Computed values

With r²SCAN, we obtain for orthorhombic Ca₂Fe₂TaN₅ (Pca2₁) an atomic volume of 14.0 A^3/atom.

With r²SCAN+rVV10, we obtain for orthorhombic CoGaSn₂Sb₃ (Pmmm) a net magnetic moment μ of 0.00 μ_B/atom.

With r²SCAN+rVV10, we obtain for Ru2Si2O9 (P1) a formation energy of -1.90 eV/atom.

With r²SCAN, we obtain for LiMnTe2 (P-31m) a highest magnetic moment on any atom of 4.30 μB, a saturation magnetic polarisation Js of 0.50 T, a modulus of the electron spin polarization P(EF) of 90 % and an energetic preference for ferromagnetism over the lowest-lying alternative ordering of 79.5 meV per magnetic atom.